Calculated properties

FeThAsN (P4/nmm, tetragonal) was studied in BEEF-vdW, where its volume equals 18 A^3/atom. A neutral vacancy on the Al sublattice in AlCdSbTe (R3m, rhombohedral) was studied in r²SCAN+rVV10, where its net magnetic moment of the vacancy supercell relative to the pristine supercell equals 2.56 Bohr magnetons.